Formula	System	Functional	Remark	Result
(Ba, Nb) co-doped monoclinic Hf₀.₅Zr₀.₅O₂ (P21/c) with 6.25% Ba and 12.5% Nb on the cation sites	fully relaxed, single Hf₁₃Zr₁₃Nb₄Ba₂O₆₄ SQS	r2SCAN+rVV10	not checked against measurements; the monoclinic phase is strongly distorted	mean optical permittivity 4.83
bixbyite In₂O₃	nitrogen dopant on an oxygen site adjacent to a titanium dopant on an indium site, charge +3, spin 1/2, on the In site with 6 O at a mean 2.19 Å, about C1 symmetry, nucleus: In with 5 O at 2.11 to 2.18 Å, 2.63 Å from the atom with the most spin	DD-PBE0 on HSE06 geometries	-	quadrupole coupling eQVzz/h of ¹¹⁵In 287 MHz; net spin on the atom (in its Voronoi cell) 0.011 electrons
hydroxylated β-Ga2O3(010), with 5.8 terminal OH and 5.8 bridging OH per nm²	Ga atom (in C4H10Ga; bonded to 2 C, and to 2 O of the surface) of the adsorbed product of the step O-H* + GaEt3 → O-GaEt2* + C2H6, coverage 0.73 per nm²	r2SCAN ΔSCF on r2SCAN+rVV10 geometries	its lab check passed, but had no case like this; the product may have lower forms	core-level Ga 2p3/2 binding-energy shift (relative to the substrate's own line) -0.48 eV; initial-state part of the Ga 2p3/2 shift (relative to the substrate's own line) -0.18 eV; final-state (screening) part of the Ga 2p3/2 shift (relative to the substrate's own line) -0.30 eV
amorphous Ga-Zn oxide (Ga:Zn = 1:5)	O atom (neighbours Ga at 1.84 Å (which has 4 O), Zn at 1.90 Å (3 O), Zn at 1.95 Å (4 O); 2.86 Å from the defect) at an O vacancy (charge 0; the missing O was bonded to 4 Zn; nearest metals Zn at 1.6 Å, Zn at 1.7 Å, Zn at 1.7 Å, Zn at 2.0 Å and Zn at 3.1 Å), 1 eV broadening, energy scale calibrated to ZnO's measured peak	LAK with a full core hole on r2SCAN geometries	such values missed their lab check; a learned potential made the glass	onset of the O K-edge absorption (where the cross-section reaches 0.25 Mb) 531.64 eV; centroid of the O K-edge absorption (over 528 to 548 eV) 538.68 eV; peak energy of the O K-edge absorption (1st of 3 peaks) 533.5 eV; peak energy of the O K-edge absorption (2nd of 3 peaks) 536.2 eV; peak energy of the O K-edge absorption (3rd of 3 peaks) 543.0 eV